According to HSE06 on r2SCAN geometries, a Ga atom (neighbours O at 1.84, 1.94, 2.00 and 2.06 Å; H at 1.57 Å; nearest metal Ga at 2.92 Å; 1.57 Å from the defect) at an O vacancy with one H 2.3 Å away (charge 0; as H on metal; the missing O was bonded to 1 In and 2 Ga; the metals nearest to the vacant site are Ga at 1.7 Å, Ga at 2.0 Å, In at 2.2 Å, Zn at 3.1 Å and Ga at 3.2 Å) in amorphous 1:4:1 indium-gallium-zinc oxide (remark: a learned potential made the glass; this form is never the stable one in HSE06) has a net s spin on the atom (in its PAW sphere) of -0.004 electrons, a net p spin on the atom (in its PAW sphere) of 0.007 electrons and a net d spin on the atom (in its PAW sphere) of 0.010 electrons.
At the LAK on r2SCAN geometries level, a Ga atom (neighbours O at 1.80, 1.86 and 1.87 Å; nearest metal Zn at 2.66 Å; 2.66 Å from the defect) with the most spin in its sphere at an O vacancy holding one H (charge 0; as H on metal; the missing O was bonded to 2 In and 2 Zn; nearest metals In at 2.0 Å, Zn at 2.2 Å, Zn at 2.2 Å, In at 2.2 Å and Ga at 2.7 Å) in amorphous InGaZnO4 of low density (5.24 g/cm³) (remark: a learned potential made the glass; it may ionize in a larger cell; this form is never the stable one in HSE06) shows a net s spin on the atom (in its PAW sphere) of 0.082 electrons, a net p spin on the atom (in its PAW sphere) of 0.096 electrons and a net d spin on the atom (in its PAW sphere) of 0.015 electrons.